[revTPSS] MgSiO3 ilmenite: formation energy = -2.81 eV per atom; vs measured: formation enthalpy -1486.6 kJ/mol (ilmenite, 298.15 K)
[r2SCAN+D3] CaB6 (Pm-3m): formation energy = -0.48 eV per atom; vs measured: formation enthalpy -28.6 kcal/mol (298 K)
[LAK] magnetite (Fe3O4) (Fd-3m): formation energy = -1.79 eV per atom; vs measured: formation enthalpy -1118.4 kJ/mol
[AM05] Co2Al5 (P6_3/mmc): formation energy = -0.46 eV per atom; vs measured: formation enthalpy -294 kJ/mol (ε)